Calculated properties

Compound & Symmetry & Case & Functional & Result & experimental value \\
\hline
orthorhombic Sc$_{2}$Se$_{2}$Te & Immm, no. 71 & - & DFT (LDA) & modulus of rigidity (Hill average) 32.15 GPa; VRH Young's modulus 79.09 GPa; ν$_{H}$ 0.230; longitudinal sound velocity v$_{l}$ (polycrystalline) 4.292 km s⁻¹; transverse elastic wave velocity in the polycrystal 2.542 km s⁻¹ & - \\
monoclinic HgPb$_{2}$S$_{2}$Cl$_{2}$ & C2/m, no. 12 & - & r²SCAN+rVV10 & modulus of rigidity (Hill average) 11.02 GPa; VRH Young's modulus 28.86 GPa; ν$_{H}$ 0.309; longitudinal sound velocity v$_{l}$ (polycrystalline) 2.516 km s⁻¹; transverse elastic wave velocity in the polycrystal 1.322 km s⁻¹ & - \\
BeCd2HgS4 & I-42m & - & PET-OMat-S (machine-learned potential) & modulus of rigidity (Hill average) 24.81 GPa; VRH Young's modulus 65.47 GPa; elastic stiffness coefficient c$_{11}$ 81.65 GPa; elastic stiffness coefficient c$_{12}$ 49.74 GPa; elastic stiffness coefficient c$_{13}$ 49.92 GPa; elastic stiffness coefficient c$_{33}$ 81.71 GPa & - \\
PdGe4 & P3121 & - & PET-OMat-S (machine-learned potential) & modulus of rigidity (Hill average) 20.43 GPa; VRH Young's modulus 56.34 GPa; elastic stiffness coefficient c$_{11}$ 103.5 GPa; elastic stiffness coefficient c$_{12}$ 74.73 GPa; elastic stiffness coefficient c$_{13}$ 56.73 GPa; elastic stiffness coefficient c$_{33}$ 114.4 GPa & - \\
A15 iron & - & - & PET-OMat-S (machine-learned potential) & modulus of rigidity (Hill average) 84.65 GPa; VRH Young's modulus 204.4 GPa; elastic stiffness coefficient c$_{11}$ 308.8 GPa; elastic stiffness coefficient c$_{12}$ 20.08 GPa; elastic stiffness coefficient c$_{44}$ 58.31 GPa; ν$_{H}$ 0.207 & Fe (Im-3m): Young's modulus = 211 GPa (electrolytic iron), Poisson's ratio = 0.293 (293 K); Fe (bcc, Im-3m): shear modulus = 83 GPa \\
monoclinic Sn$_{4}$Ag$_{2}$In & C2/m, no. 12 & - & PET-OMat-S (machine-learned potential) & modulus of rigidity (Hill average) 6.81 GPa; VRH Young's modulus 19.45 GPa; ν$_{H}$ 0.429; longitudinal sound velocity v$_{l}$ (polycrystalline) 2.729 km s⁻¹; transverse elastic wave velocity in the polycrystal 0.961 km s⁻¹; Debye temperature Θ$_{D}$ from the average sound velocity 109.9 K & - \\
orthorhombic Ga$_{5}$Fe$_{2}$Ba & Immm, no. 71 & - & SevenNet-0 (machine-learned potential) & modulus of rigidity (Hill average) 17.58 GPa; VRH Young's modulus 44.54 GPa; ν$_{H}$ 0.267; longitudinal sound velocity v$_{l}$ (polycrystalline) 2.942 km s⁻¹; transverse elastic wave velocity in the polycrystal 1.659 km s⁻¹; Debye temperature Θ$_{D}$ from the average sound velocity 204.4 K & - \\
cubic Sc$_{4}$GeTe$_{3}$ & Pm$\bar{3}$m, no. 221 & Immm ordering, 50% unlike pairs & MACE-MPA-0 (machine-learned potential) & modulus of rigidity (Hill average) 37.92 GPa; VRH Young's modulus 94.40 GPa; highest zone-center phonon frequency of the computed cell 223.5 cm^-1; configurational energy (Cmmm ordering taken as zero) 77.14 meV per atom; ν$_{H}$ 0.245; longitudinal sound velocity v$_{l}$ (polycrystalline) 4.560 km s⁻¹ & - \\
orthorhombic PbSiGe$_{2}$ & Amm2, no. 38 & - & PET-OMat-S (machine-learned potential) & modulus of rigidity (Hill average) 27.03 GPa; VRH Young's modulus 68.47 GPa; ν$_{H}$ 0.267; longitudinal sound velocity v$_{l}$ (polycrystalline) 3.827 km s⁻¹; transverse elastic wave velocity in the polycrystal 2.159 km s⁻¹; Debye temperature Θ$_{D}$ from the average sound velocity 237.6 K & - \\
hexagonal Al$_{2}$Cu$_{3}$La & P6/mmm, no. 191 & - & DFT-PBEsol & modulus of rigidity (Hill average) 43.23 GPa; VRH Young's modulus 113.4 GPa; elastic stiffness coefficient c$_{11}$ 134.7 GPa; elastic stiffness coefficient c$_{12}$ 75.66 GPa; elastic stiffness coefficient c$_{13}$ 74.61 GPa; elastic stiffness coefficient c$_{33}$ 195.5 GPa & - \\
rhombohedral PtRh$_{3}$Ca$_{2}$ & R$\bar{3}$m, no. 166 & - & PET-OMat-S (machine-learned potential) & modulus of rigidity (Hill average) 59.18 GPa; VRH Young's modulus 153.9 GPa; elastic stiffness coefficient c$_{11}$ 205.5 GPa; elastic stiffness coefficient c$_{12}$ 90.11 GPa; elastic stiffness coefficient c$_{13}$ 85.79 GPa; elastic stiffness coefficient c$_{33}$ 222.0 GPa & - \\
monoclinic Pb$_{2}$H$_{6}$Zn & P2$_{1}$/c, no. 14 & - & rVV10 & modulus of rigidity (Hill average) 9.50 GPa; VRH Young's modulus 23.97 GPa; ν$_{H}$ 0.261; hole conductivity effective mass (directional harmonic mean) 0.398 m0 & - \\
tetragonal CoAg$_{2}$Sr$_{2}$O$_{2}$Se$_{2}$ & I4/mmm, no. 139 & - & SevenNet-l3i5 (machine-learned potential) & modulus of rigidity (Hill average) 28.51 GPa; VRH Young's modulus 74.35 GPa; elastic stiffness coefficient c$_{11}$ 111.1 GPa; elastic stiffness coefficient c$_{12}$ 64.26 GPa; elastic stiffness coefficient c$_{13}$ 42.32 GPa; elastic stiffness coefficient c$_{33}$ 72.49 GPa & - \\
RbNiO6I & P312 & - & PET-OMAD-S (machine-learned potential) & modulus of rigidity (Hill average) 28.65 GPa; VRH Young's modulus 73.36 GPa; elastic stiffness coefficient c$_{11}$ 157.6 GPa; elastic stiffness coefficient c$_{12}$ 63.09 GPa; elastic stiffness coefficient c$_{13}$ 19.77 GPa; elastic stiffness coefficient c$_{33}$ 58.58 GPa & - \\
trigonal Rh$_{3}$Mn$_{2}$P & P$\bar{3}$m1, no. 164 & - & PET-OMat-S (machine-learned potential) & modulus of rigidity (Hill average) 24.09 GPa; VRH Young's modulus 68.92 GPa; elastic stiffness coefficient c$_{11}$ 216.1 GPa; elastic stiffness coefficient c$_{12}$ 167.3 GPa; elastic stiffness coefficient c$_{13}$ 115.7 GPa; elastic stiffness coefficient c$_{33}$ 258.9 GPa & - \\
orthorhombic Cu$_{2}$V & Immm, no. 71 & - & PET-OMat-S (machine-learned potential) & modulus of rigidity (Hill average) 55.26 GPa; VRH Young's modulus 148.7 GPa; highest zone-center phonon frequency of the computed cell 282.7 cm^-1; ν$_{H}$ 0.346; longitudinal sound velocity v$_{l}$ (polycrystalline) 5.394 km s⁻¹; transverse elastic wave velocity in the polycrystal 2.620 km s⁻¹ & - \\